At the r²SCAN+rVV10 level, a wurtzite AlN(0001) thin-film capacitor with its top and bottom Pt(111) electrodes shorted together (8 cation planes thick, fcc Pt strained to fit the film, abrupt single-domain model, with 1/3 N added for each outermost cation at its top interface, polarized toward the top interface, at the interface that the polarization points away from) (remark: not checked against measurements; an electrode reconstructed) shows a surface density of contacts between the film's N and the electrode's Pt of 12.0 per nm², a closest N(film)···Pt(electrode) contact of 2.15 Å, a mean separation of film N and electrode Pt atoms in contact across the interface of 2.16 Å, a surface density of contacts between the film's Al and the electrode's Pt of 28.0 per nm², a closest Al(film)···Pt(electrode) contact of 2.82 Å and a mean separation of film Al and electrode Pt atoms in contact across the interface of 3.00 Å.